## SnSSe (P2/m)
PBE+D3(BJ) results
⟨d_NN⟩ (Sn site, 6-fold coordination): 2.657 Å

## Sn4SSeTe2 (P2/m)
DFT (PBE) results
⟨d_NN⟩ (Sn site, 6-fold coordination): 3.089 Å